Simulation summary

crystal & symmetry & method & spectral reflectance R(λ) at 450 nm [%] & spectral reflectance R(λ) at 550 nm [%] & spectral reflectance R(λ) at 633 nm [%] & spectral reflectance R(λ) at 650 nm [%] \\
\hline
AuIn5La & P4/mmm & r²SCAN & 65 & 66 & 71 & 71 \\
Ag6Ga4Mg & P-6m2 & r²SCAN & 67 & 63 & 71 & 74 \\
AgCuGaMg & F-43m & r²SCAN & 65 & 61 & 52 & 49 \\
NiRh3V2 & Cmmm & r²SCAN & 69 & 70 & 70 & 69 \\
Cu2PdSi & Cmcm & r²SCAN & 52 & 60 & 66 & 66 \\
AgHfPd & I4mm & r²SCAN & 41 & 45 & 41 & 40 \\
Mn2Pd4AlSn & R-3m & r²SCAN & 36 & 44 & 57 & 59 \\
rock salt yttrium monosulphide & - & r²SCAN & 45 & 80 & 87 & 88 \\
RhGaSb & F-43m & r²SCAN & 53 & 50 & 48 & 49 \\
AlMn3Pd4 & I4/mmm & r²SCAN & 56 & 55 & 56 & 57 \\
Ag3Ga2Sn & Cmcm & r²SCAN & 71 & 76 & 79 & 78 \\
Pt2MnSi & Cmcm & r²SCAN & 48 & 47 & 49 & 48 \\
B6NbTi4 & Cmmm & r²SCAN & 47 & 50 & 52 & 52 \\
CaCuP & I41md & r²SCAN & 40 & 46 & 46 & 46 \\
AuMnNNi2 & P4/mmm & r²SCAN & 47 & 48 & 48 & 48 \\
InPtSi & P4/nmm & r²SCAN & 45 & 44 & 50 & 54 \\